Calculated properties

transition-state theory on HSE06-D3(BJ)//r²SCAN+rVV10 predicts that the reaction O-[C4H12NSi]* + AlMe2(OiPr) → O-AlMe(OiPr)* + [C4H12NSi]Me (AlMe2(OiPr) = isopropoxodimethylaluminium) at a full inhibitor layer of bis(dimethylamino)dimethylsilane (bound by SiMe2(NMe2)2 + H* → SiC4H12N* + C2H7N; 2.1 per nm²), less one molecule per cell, on amorphous SiO$_{2}$ with 4.1 OH/nm² (1.45 nm² slab cell, gas phase at 10 Pa) (remark: not checked against measurements; one patch of a glass that a learned potential made; the reference layer relaxed to a lower form; the slab has a lower form; with estimated vibrations) has a common logarithm of the net per-site reaction rate in s⁻¹ at 150 °C, competition from other reactions ignored of -14.7, a common logarithm of the net per-site reaction rate in s⁻¹ at 250 °C, competition from other reactions ignored of -9.7 and a common logarithm of the net per-site reaction rate in s⁻¹ at 350 °C, competition from other reactions ignored of -8.2.